Simulation summary

PBEsol+SOC gives the (10$\bar{1}$0) facet of Li-Nd-Bi compound Li$_{3}$NdBi$_{2}$ [P$\bar{3}$m1] (film thickness 4.0 Å) a density of states within about 0.2 eV of the Fermi level of 1.284 states/eV per atom, a largest spin moment on one atom of 3.162 μB and a largest orbital moment on one atom, in size of 2.846 μB.

DFT-LDA predicts that the (001) surface of SnS [P4/nmm] (5.7 Å film) has an ionization potential of 4.64 eV. Measurements on SnS (Pnma) find an ionisation energy of 4.71 eV (single crystal, 300 K, XPS).

r2SCAN+D3(BJ) predicts that the (0 0 1) facet of calcium palladium phosphide (CaPd$_{4}$P$_{2}$) [P4$_{2}$/mnm] (film thickness 3.7 Å) has a density of states within about 0.2 eV of the Fermi level of 0.383 states/eV per atom.

r²SCAN predicts that ordered Cd$_{0.4}$Hg$_{0.6}$S$_{0.6}$Se$_{0.4}$(0 1 0) surface [Imm2] (film thickness 8.5 Å) has a surface energy of 0.27 J/m².

r²SCAN gives the (10$\bar{1}$1) facet of Mg-In compound Mg$_{2}$In$_{7}$ [P$\bar{3}$1m] (film thickness 8.4 Å) a surface energy of 0.34 J/m².

GGA-PBEsol gives the (1 1 0) facet of Fe-Pd-Ni compound FePdNi$_{4}$ [C2/m] (film thickness 12.8 Å) a density of states within about 0.2 eV of the Fermi level of 1.130 states/eV per atom, a spin polarisation near the Fermi level of -68.10 % and a largest spin moment on one atom of 2.947 μB.

HSE predicts that a neutral Ni vacancy in Hf3Ni4Si4 [Immm] (33-atom cell, from the pure elements) (remark: doubtful: it includes the strain energy of another functional's geometry) has a formation energy of 2.23 eV.

MS-B86bl gives CaLa [P4/nmm] a density of states within about 0.2 eV of the Fermi level of 1.295 states/eV per atom.